Computed values

Q: What does AM05 give for BaSrPb₂O₆ (I4̄2m) (remark: doubtful: the cell and its end members may not have kept one structure)?
A: The ΔH_mix relative to BaPbO₃ (I4/mcm) and SrPbO₃ (I4/mcm) is 0.323 meV per atom.